Simulation summary

DFT-HSE06 gives ZrHf3CN3 (I4mm, No. 107) (in the Hf3TiCN3 lattice) a near-Fermi-level density of states (DOS, window half-width ≈ 0.2 eV) of 0.211 states/eV per atom.
optB88-vdW gives PdAg (P-6m2) a near-Fermi-level density of states (DOS, window half-width ≈ 0.2 eV) of 0.489 states/eV per atom, a mean Fermi velocity ⟨vF⟩ of 6.536 10⁵ m/s, a ħω_p (directional average) of 6.225 eV, a ħω_p,ab of 6.401 eV, a c-axis Drude plasma frequency of 5.858 eV and a direction-averaged ρλ of 9.153 10⁻¹⁶ Ω m².
optB86b-vdW predicts that WS2 (tungsten(IV) sulfide) (P63mc, No. 186) has a near-Fermi-level density of states (DOS, window half-width ≈ 0.2 eV) of 0.399 states/eV per atom.
OFR2 gives CaRhAl5 (P4/mmm) a near-Fermi-level density of states (DOS, window half-width ≈ 0.2 eV) of 0.324 states/eV per atom.
DFT-PBEsol predicts that InBP2 (R3m, No. 160) (uniaxially strained by +2.4% along [1-100]) has a near-Fermi-level density of states (DOS, window half-width ≈ 0.2 eV) of 0.084 states/eV per atom, a strain energy of 2.671 meV per atom and a σ (uniaxial, tension positive) of 2.104 GPa.
DFT-HSE06 gives intermetallic SrAl2Zn2Ga2 (R-3m, No. 166) a near-Fermi-level density of states (DOS, window half-width ≈ 0.2 eV) of 0.328 states/eV per atom.
BLYP gives intermetallic Nb6Cu3Ag (Amm2, No. 38) ((010) plane strained biaxially by -2.25%, remaining dimensions unchanged) a near-Fermi-level density of states (DOS, window half-width ≈ 0.2 eV) of 0.586 states/eV per atom.
r²SCAN+SOC gives intermetallic Ag5Zn (Pmmm, No. 47) a near-Fermi-level density of states (DOS, window half-width ≈ 0.2 eV) of 0.234 states/eV per atom.